tetragonal Sr4SnTe5 (strontium tin telluride) in I4/mmm by HSE => electron effective mass m* 0.17 m₀
monoclinic MgPb2SnTe4 (magnesium lead tin telluride) in P2/m by HSE (remark: doubtful) => electron effective mass m* 0.22 m₀
trigonal LuGa4AlP6 (lutetium gallium aluminum phosphide) in P3m1 by GGA-PBEsol => electron effective mass m* 0.72 m₀
orthorhombic CsRb4ICl4 in Imm2 by GGA-PBEsol => electron effective mass m* 0.39 m₀
tetragonal BiNbO4 (bismuth orthoniobate) in I41/amd by LAK => electron effective mass m* 0.50 m₀
monoclinic K2CaIBr3 in Cm by r²SCAN (remark: doubtful) => electron effective mass m* 0.85 m₀
rhombohedral CaIn2PbCl6 (calcium indium lead chloride) in R3 by HLE17 => electron effective mass m* 2.19 m₀
tetragonal TiSi4C5 in I-4m2 by GGA-PBEsol (remark: doubtful) => electron effective mass m* 1.42 m₀
Ba3SeO6 in R-3 by GGA-PBEsol => electron effective mass m* 0.61 m₀
rhombohedral HfZrRh2P2 (hafnium zirconium rhodium phosphide) in R3m by rMGGAC => electron effective mass m* 0.46 m₀
K2MgZnAu2Se4 in C222 by MS1 => electron effective mass m* 0.39 m₀
monoclinic CdMg3ZnSTe4 in Cm by DFT-LDA => electron effective mass m* 0.13 m₀
tetragonal InAl4As4Sb in I-4m2 by r²SCAN => electron effective mass m* 0.14 m₀
Rb2NaAsBr2Cl4 in I4/mmm by GGA-PBEsol => electron effective mass m* 0.48 m₀
MgScAlHfN4 in P2/m by r²SCAN => electron effective mass m* 0.35 m₀
Mg3Cd3HfO8 in C2/m by r²SCAN => electron effective mass m* 0.28 m₀
triclinic Rb2Sb2STe2Se in P1 by r2SCAN+D3(BJ) => electron effective mass m* 0.54 m₀
NaLi2TlI4 in Cmmm by DFT-LDA => electron effective mass m* 0.37 m₀
tetragonal BaCa3Se4 (barium calcium selenide) in P4/mmm by SG4 => electron effective mass m* 0.38 m₀
hexagonal ZnWN2 (zinc tungsten nitride) in P63/mmc by r²SCAN => electron effective mass m* 0.46 m₀
Zr5Sn3O16 in P1 by r²SCAN => electron effective mass m* 0.60 m₀
Sr6SeTe5 in C2/m by GGA-PBEsol (remark: doubtful) => electron effective mass m* 0.34 m₀
MgGa2Se4 in I-4 by GGA-PBEsol => electron effective mass m* 0.17 m₀
orthorhombic ZnV2O6 (zinc metavanadate) in Amm2 by GGA-PBEsol => electron effective mass m* 1.55 m₀